Crystal  Symmetry  System  Theory  Remark  Result
tetragonal La₅Ag₂In  I4/mcm  neutral interstitial La, supercell size: 32 atoms  PBEsol  -  density of states within about 0.4 eV of the Fermi level 1.218 states/eV per atom
tetragonal MgRh₂In  P4/mmm  neutral Mg vacancy, relative to the pure elements, supercell of 32 atoms  r2SCAN+SOC  doubtful: it includes the strain energy of another functional's geometry  formation energy 3.53 eV